Calculated properties

Q: What does PBEsol give for monoclinic wolframite NbScO4?
A: The ΔEf is -3.16 eV per atom.

Q: What does PBEsol give for tetragonal AlScLa2O6 (I4/m) (+1% isotropic strain within the (001) plane)?
A: The harmonic mean of the directional hole effective masses is 0.978 m_0, the elastic strain energy is 2.119 meV/atom and the direction-averaged in-plane stress σip (positive for tension) is 3.084 GPa.